A top Ga atom (originally bonded to 3 F and 2 O) carrying 2 N2H4 on fluorinated β-Ga2O3(010), with 11.6 F per nm² (1.37 nm² cell) was studied in r2SCAN+rVV10 (remark: a state may be metastable; the surface is metastable, as it has a lower form), where its Bader charge of the Ga atom equals 2.01 e, its total Bader charge of the ligands equals 0.41 e, its outward displacement of the Ga atom equals 0.20 Å, its length of the Ga atom's shortest bond to the surface equals 1.82 Å and its number of the Ga atom's remaining bonds to the surface equals 4.
A top Ga atom (originally bonded to 5 F) carrying 1 NH3 on fivefold-coordinated site on GaF$_3$(01-12) (2.01 nm² slab cell) was studied in r2SCAN+rVV10, where its Bader charge of the Ga atom equals 2.17 e, its total Bader charge of the ligands equals 0.20 e, its outward displacement of the Ga atom equals 0.24 Å, its length of the Ga atom's shortest bond to the surface equals 1.90 Å and its number of the Ga atom's remaining bonds to the surface equals 5.